a-InGaZnO (In:Ga:Zn = 3:2:1), Zn atom (bonded to 5 O; 3.33 Å from the defect) at interstitial H (charge +1; as a hydroxyl; nearest metals Ga at 2.2 Å, Ga at 2.4 Å, Zn at 2.5 Å, In at 3.0 Å and In at 3.0 Å) by DFT-r2SCAN (remark: such values missed their lab check; a learned potential made the glass) => ⁶⁷Zn quadrupole coupling C_Q (eQV_zz/h) -30.7 MHz, η_Q 0.62
interstitial H near the interface of amorphous HfO2 on amorphous Al2O3, 1.1 Å into the amorphous Al2O3 from interface 1, bonded to 1 O at charge +1, bonded to 1 Al + 1 Hf at charge -1 by DFT-r2SCAN (remark: one site in one model; a metastable level in HSE06; its depth differs with its charge; the same calculation in HSE06 missed its lab check) => (+1/0) charge transition level above the VBM of amorphous HfO2 4.29 eV
amorphous Hf2Si2O5N2, reaction Hf-N + H2 → Hf-H + H-N of one molecule with one Hf-N bond, at one 2.05 Å bond picked for a low product, with the attacked Hf bonded to 3 N and 3 O, and the leaving N to 1 Si and 2 Hf at angles of 116° and 130° to the bond by transition-state theory on r²SCAN+rVV10 (remark: not checked against measurements; a learned potential made the glass; may be several orders of magnitude too high; the search is unsure in glasses with a metal; the attacked bond doesn't fully break; no tunnelling or back reaction) => intrinsic rate constant at 25 °C with the molecule in place at the bond (log10 of the value in s⁻¹) 5.8, base-10 logarithm of the per-bond reaction rate in s⁻¹ under equilibrium with the gas phase (p = 1 bar, T = 25 °C) -8.4
a-InGaZnO (In:Ga:Zn = 1:3:6), O atom (neighbours Zn at 2.03 Å (which has 4 O), Zn at 2.03 Å (4 O), In at 2.14 Å (5 O), In at 2.19 Å (4 O); 3.0 Å from the defect) at an O vacancy holding one H (charge 0; as H on metal; the missing O was bonded to 3 In and 1 Zn; nearest metals Zn at 2.3 Å, In at 2.3 Å, In at 2.3 Å, In at 2.6 Å and In at 3.0 Å) by HSE06 on r²SCAN geometries (remark: a learned potential made the glass; it may ionize in a larger cell; this form is never the stable one in HSE06) => s-channel spin population in the atom's projector augmented-wave sphere 0.023 electrons, p component of the local spin magnetization in the PAW sphere 0.048 electrons
amorphous gallium-zinc oxide (1:5 Ga:Zn), O atom (bonded to 1 Ga and 2 Zn; 3.09 Å from the defect) at an O vacancy holding two H (charge +2; as one H on metal and a hydroxyl; the missing O was bonded to 4 Zn; nearest metals Zn at 1.9 Å, Zn at 2.0 Å, Zn at 2.4 Å, Zn at 2.7 Å and Zn at 3.5 Å) by DFT-r2SCAN (remark: not checked against measurements; a learned potential made the glass; without the cell's charged background, about 0.2 eV higher per unit of positive charge; with the core hole its sign may differ) => O 1s BE shift (initial state only) vs. mean O BE of the defect-free film -0.11 eV, initial-state ΔBE(O 1s) vs. the same atom without the defect 0.16 eV
transfer of one hydrogen atom from Si3H8* to the surface, leaving SiH3SiH2SiH2*, on CoSi(100) (Co/Si-terminated, 3.4 preadsorbed CO/nm²), 1.17 nm² of surface per periodic cell by rev-vdW-DF2 => silicon-hydrogen distance in the activated complex (bond being broken) 2.60 angstrom, magnitude of the imaginary vibrational wavenumber at the saddle point, slab kept rigid 358 cm^-1, q_Bader(ads) at the TS 0.02 e, ZPE(TS) − ZPE(reactant state) -0.05 eV
reaction 5 TiCpCl3(g) + 63/2 SiH2I2(g) → Ti5Si3(s) + 5 CpH(g) + 21 SiHI3(g) + 15/2 SiCl2(g) + 37/2 H2(g) by ωB97M(2) with measured sublimation enthalpies and rev-vdW-DF2's formation energy of the solid (remark: the same calculation in ωB97M-V missed its lab check) => ΔH_298K for the reaction 15.38 eV
Sc at the Σ5 (001) twist boundary in face-centred cubic Cu, areal solute density 1/0.64 nm⁻² by RPBE (remark: the same calculation in r2SCAN missed its lab check; may depend strongly on the coverage) => E_seg at the most favorable segregation site, relative to a substitutional site in bulk Cu (negative if bound) -0.60 eV
ordered PbZr0.5Ti0.5O3 [R3m], interstitial Au atom by r²SCAN with HSE06 band edges (remark: a lower state may be missing; spin-orbit coupling matters here, and is left out; less sure for a partly filled d or f shell; an unsure finite-size correction; the host's gap is unsure) => trap level E_t − E_v (5+/3+) 0.63 eV, trap depth E_c − E_t (5+/3+) 3.25 eV
antimonselite (antimony selenide), interstitial As atom, using elemental reference phases for the atomic chemical potentials by rev-vdW-DF2 with HSE06 band edges (remark: a lower state may be missing; not checked against measurements) => defect formation energy with E_F halfway between the VBM and CBM 1.09 eV, energetically most favorable charge state, Fermi level halfway between VBM and CBM 3 e
theta-alumina, Si-Hf pair (Si_Al–Hf_Al), ground-state configuration in each charge state by DD-r²SCAN (remark: not checked against measurements) => lowest principal value of the force dipole tensor at defect charge q = -2, Fermi level at the top of the valence band (positive when it dilates the crystal) 14.4 eV, intermediate principal double-force moment of the defect (elastic dipole, positive = expansive), charge -2, Fermi level at the top of the valence band 17.7 eV, largest elastic dipole eigenvalue at charge -2, Fermi energy at the valence-band maximum (positive if the lattice expands) 33.8 eV
m-hafnium oxide, Mg-C pair (Mg_Hf–C_O), charge +1, spin 1/2, on the O site with 3 Hf at a mean 2.08 Å, about C1 symmetry, nucleus: O with 4 Hf at 2.12 to 2.27 Å and 1 O at 2.42 Å, 2.47 Å from the atom with the most spin by DFT-HSE06 => integrated p spin density inside the atomic PAW sphere 0.011 electrons
OH-terminated amorphous SiO2 (4.1 OH nm⁻²), band of the twist of CH2 bonded to C and O (one mode per cell) at the reacting site after the step O-H* + SiMe3(OEt) → O-SiMe2(OEt)* + CH4, cell covering 1.5 square nanometres by rev-vdW-DF2 (remark: not checked against measurements; one small patch, and a learned potential made the glass; the product may have lower forms) => I_IR per cell (E ⊥ surface) 3.5 km/mol
substitutional Ir at a lattice site 0.7 Å below the stepped Rh(211) surface by RPBE on rescaled rev-vdW-DF2 geometries (remark: the same calculation in rev-vdW-DF2 missed its lab check on pure metals) => Ir_Rh defect formation energy with chemical potentials from solid Ir and solid Rh 0.01 eV, energy of the impurity at this site relative to the same kind of site 4.5 Å deep (negative means more stable here) 0.09 eV
gaseous SiOF(OH), name: fluoro(hydroxo)oxosilicon by binary-encounter-Bethe (BEB) theory on G0W0 levels//ωB97X-D3(BJ) (remark: not checked against measurements) => peak position of the electron-impact ionization cross section 96 eV
SiH3OCH3 + AlH3 → SiH4 + AlH2(CH3O) (gas-phase ligand exchange) by PBE0-D3(BJ)//ωB97X-D3(BJ) (remark: not checked against measurements; the saddle lies below the separated products) => singlet TS enthalpy relative to isolated reactants (T = 298 K) -54.7 kJ mol⁻¹
reaction of the SiO2 model cluster Si(OSiH3)3-OSiH3 with HF2⁻ and NH4⁺ in water that breaks the Si–O bond, 3 additional explicit water molecules, 1 M preassociated etchant, alternative associative pathway, not the lowest path found by LC-ωPBE-D3(BJ)/SMD//B3LYP-D4 (remark: this method missed its lab check) => Gibbs free energy of activation ΔG‡ at 25 °C for the greatest climb from the reactants or any previously reached minimum 60.8 kJ mol⁻¹
wurtzite AlN [P63mc], Zn on Al's site next to Zn on Al's site, charge +1, spin 3/2, about Cs symmetry, nucleus: N with 2 Al at 1.86 to 1.92 Å and 2 Zn at 1.99 Å, 3.27 Å from the atom with the most spin by r²SCAN on HSE06 geometries => ¹⁴N NQCC 3.57 MHz, atomic spin population (Voronoi partitioning) 0.487 electrons
Al3Ti [I4/mmm], randomly placed Ti atoms on Al sites, D022 structure, 3.1 per 100 lattice sites, or 4% of the Al sites, begun with parallel moments by LDA on PBEsol geometries (remark: relaxed without spin) => mean absolute value of the on-site magnetic moments m_i 0.00 μ_B, largest local magnetic moment magnitude 0.00 μ_B
Nb in place of one Al atom 2.3 Å below the Al-terminated θ-CuAl2(001) surface by RPBE on rescaled rev-vdW-DF2 geometries (remark: the same calculation in rev-vdW-DF2 missed its lab check on pure metals) => Nb_Al defect formation energy with chemical potentials from solid Nb and solid Al 0.42 eV, energy of the impurity at this site relative to the same kind of site 4.7 Å deep (negative means more stable here) 0.21 eV
a-InGaZnO (In:Ga:Zn = 4:1:1), Zn atom (bonded to 4 O at 1.88 to 2.05 Å), melt-quench model no. 7, without defects by LAK on r²SCAN geometries (remark: such values missed their lab check; a learned potential made the glass) => ⁶⁷Zn quadrupole coupling C_Q (eQV_zz/h) 21.8 MHz
zinc-blende Si0.5Ge0.5, Fe at the Si position, an ordered alloy, charge -1, spin 5/2, about Td symmetry, nucleus: Si with 4 Ge at 2.39 to 2.40 Å, 7.85 Å from the atom with the most spin, mean of 12 alike by DD-PBE0 on HSE06 geometries (remark: the ground state is unsure; the isotropic part lacks core polarization) => ²⁹Si isotropic hf coupling (A_xx + A_yy + A_zz)/3 -1.16 MHz, ²⁹Si anisotropic hyperfine parameter b (with A∥ = a + 2b) -0.28 MHz
ruthenium aluminide (RuAl) [Pm-3m], randomly distributed P_Al substitutional defects, 2.8 defects per 100 lattice sites, i.e. 6% of the Al sublattice by DFT-PBEsol => g(E_F), electronic density of states per atom at the Fermi level 0.74 states/(eV atom)
AlSc [Pm-3m], freestanding 0.45-nm-diameter nanowire oriented along the [110] direction, Al2Sc2 per period, 4 atoms in total by DFT-r2SCAN (remark: magnetic here, unlike the bulk, perhaps spuriously; functionals differ widely on its moments) => smearing-broadened DOS(E_F) for an in-gap Fermi level 0.0004 states/(eV atom)